{"formula": "theta-Al2O3", "case": "interstitial hydrogen atom paired with a magnesium-on-aluminum substitution, charge -1, spin 1/2, on the Al site with 6 O at a mean 1.93 Å, about C1 symmetry, nucleus: Mg with 6 O at 1.97 to 2.12 Å, part of the defect, 2.52 Å from the atom with the most spin", "xc": "DD-PBE0 on HSE06 geometries", "remark": "this charge is never the stable one; the isotropic part lacks core polarization", "²⁵Mg isotropic hyperfine coupling constant [MHz]": 0.90, "²⁵Mg axial hyperfine parameter b (A∥ = a + 2b) [MHz]": -0.15}